| compound | symmetry | system | method | remark | result | lab value |
|---|---|---|---|---|---|---|
| hexagonal La$_3$RuIn | P6$_3$/mmc, No. 194 | - | PBEsol | - | K$_0$ 46 GPa | - |
| BaMnPtO6 | P312 | neutral O vacancy, 27-atom cell | r2SCAN | - | average nearest-neighbor outward relaxation at the defect site 0.119 Å; largest host-atom relaxation distance 0.349 Å | - |
| tetragonal Ba$_3$Pd$_4$Au$_4$ | I$\bar{4}$2m, No. 121 | neutral Au antisite on the Pd site (AuPd), 33-atom cell | v2-sregTM | doubtful: the average over energy may be far from the value at the Fermi level itself, and can even change the other way | near-Fermi-level density of states (DOS, window half-width ≈ 0.4 eV) 0.225 states/eV per atom | - |
| monoclinic Y$_8$SbB$_{18}$ | C2/c, No. 15 | far pair | r2SCAN+SOC | - | near-Fermi-level density of states (DOS, window half-width ≈ 0.4 eV) 0.248 states/eV per atom | - |
| Ta2Mo3S10 | Cm | sheet, 1 layer | rVV10 | - | ΔH$_f$ -0.95 eV atom⁻¹ | - |
| CaYPt4Sn2 | P-6m2 | neutral Sn vacancy, 32-atom cell | HSE06 | - | near-Fermi-level density of states (DOS, window half-width ≈ 0.4 eV) 0.397 states/eV per atom | - |
| monoclinic Ti$_3$Te$_4$(110) surface | C2/m, No. 12 | 7.1 Å film | LDA | - | calculated energy gap 0.00 eV | - |
| K5LiSb2 | R-3m | - | r2SCAN | - | K$_0$ 14 GPa | - |
| orthorhombic Hf$_3$TaNi$_2$(110) surface | Fmm2, No. 42 | 8.8 Å film | SevenNet-l3i5 (machine-learned potential) | - | surface energy σ 1.46 J m⁻² | - |
| tetragonal TiTaSb | I4/mmm, No. 139 | - | r2SCAN | - | average volume per atom 19.4 Å3/atom | - |
| monoclinic Al$_2$B$_4$As$_3$PSb$_2$ | Cm, No. 8 | - | PBEsol | doubtful | electron effective mass m* 0.32 m_0 | - |
| orthorhombic CdHg$_2$Se$_2$Te(110) surface | Cmc2$_1$, No. 36 | 19.8 Å film | PBEsol+D3(BJ) | - | ionization potential (IP) 5.21 eV | - |
| Ba2Pt6BSb | R-3m | neutral Pt vacancy, 30-atom cell | r2SCAN+SOC | - | near-Fermi-level density of states (DOS, window half-width ≈ 0.4 eV) 0.427 states/eV per atom | - |
| tetragonal Hg$_4$AgPd$_4$ | I4/mmm, No. 139 | - | PBEsol | doubtful: the cell and its end members may not have kept one structure | energy relative to the composition-weighted average of Hg$_4$Ag$_5$ and Hg$_4$Pd$_5$ in their I4/mmm forms -17.12 meV atom⁻¹ | - |
| Na2ScSbSe4 | P2/m | Sn substituting for Sb, 1 in 4 | LDA | doubtful: it includes the strain energy of another functional's geometry | energy of substitution -0.11 eV | - |
| monoclinic NbPt$_3$ | P2$_1$/m, No. 11 | substitutional Mn on the Pt site (MnPt) (site 1 of 4), 4.17% Mn | r2SCAN | - | a-axis length 4.886 Å; lattice parameter b 5.567 Å; c 9.346 Å; mean dopant-site bond length (CN = 12) 2.787 Å; volume change per atom -0.078 % | - |
| NaCl-type LaN | - | - | PBEsol | - | a-axis length 5.251 Å; density 7.015 g cm⁻³; mean nearest-neighbour (NN) spacing 2.626 Å; average distance between La and its 6 nearest neighbours 2.626 Å | a = 5.301 Å (NaCl type), density = 6.9 g/cm³ (X-ray density) |
| CoAu$_5$ | - | (101) film, about 11 Å thick ({331} on the underlying cubic axes) | PBEsol | - | electron work function 5.12 eV | - |
| In2AlAs2Sb | I-4m2 | - | PBEsol | - | Voigt–Reuss–Hill shear modulus 26.11 GPa; VRH-averaged elastic modulus E 67.60 GPa; elastic constant C$_{11}$ 96.43 GPa; elastic constant C$_{12}$ 27.92 GPa; elastic constant C$_{13}$ 42.73 GPa; elastic constant C$_{33}$ 74.06 GPa | - |
| tetragonal Ca$_2$Pb$_2$Te$_3$S | I4/mmm, No. 139 | - | HSE06 | - | average volume per atom 31.7 Å3/atom | - |
| orthorhombic Ti$_3$Ru$_4$Al | Pmmm, No. 47 | substitutional Fe on the Ru site (FeRu) (next to 4 Al and 4 Ti), 1 in 16 | PBEsol | - | near-Fermi-level density of states (DOS, window half-width ≈ 0.4 eV) 0.448 states/eV per atom | - |
| rhombohedral LaSc$_3$O$_6$ | R3, No. 146 | - | PBEsol | doubtful | electron effective mass m* 3.91 m_0 | - |
| monoclinic Cs$_2$KRbSe$_6$ | Cm, No. 8 | - | r2SCAN | - | average volume per atom 35.8 Å3/atom | - |
| trigonal RuNi$_2$Al$_3$ | P$\bar{3}$m1, No. 164 | substitutional Ge on the Al site (GeAl) (next to 6 Ni and 2 Ru), 1 in 18 | BEEF-vdW | - | near-Fermi-level density of states (DOS, window half-width ≈ 0.4 eV) 0.538 states/eV per atom | - |
| orthorhombic KNa$_2$P | Pmmn, No. 59 | neutral P interstitial ($\mathrm{P_{i}}$), 32-atom cell | PBEsol | doubtful: the moment doesn't fit the electron count, so bands are partly filled on this k-mesh | net magnetic moment of the simulation cell (spin only) 0.778 μB; largest atomic spin magnetic moment 0.144 μB | - |
| CsKMoOF5 | Imm2 | - | RS-DDH | - | largest atomic spin magnetic moment 0.921 μB | - |
| HfCoSi | Pnma | (010) surface, 3.8 Å film | r2SCAN | - | electron work function 4.20 eV | - |
| trigonal CaZn$_2$Bi$_2$(10$\bar{1}$1) surface | P$\bar{3}$m1, No. 164 | 3.5 Å film | r2SCAN | - | ionization potential (IP) 4.19 eV | - |
| Au2Ag6Sb | - | (010) film, about 13 Å thick (on the ordered crystal's own axes), with Hg for the outermost Ag | HSE06 | - | near-Fermi-level density of states (DOS, window half-width ≈ 0.2 eV) 0.292 states/eV per atom | - |
| rhombohedral MgHgS$_2$ | R$\bar{3}$m, No. 166 | substitutional I on the S site (IS), 1 in 14 | PBEsol | - | energy of substitution 1.12 eV | - |
| tetragonal BaCuSi(100) surface | P4/nmm, No. 129 | 8.3 Å film | HSE06 | doubtful: it includes the strain energy of another functional's geometry | surface energy σ 0.68 J m⁻² | - |
| cubic Be$_3$ZnSe$_4$ | P$\bar{4}$3m, No. 215 | - | HSE12 | - | calculated widest band gap in the vicinity of the Fermi level 3.833 eV; calculated ε(lowest unoccupied) − ε(highest occupied) 3.833 eV | - |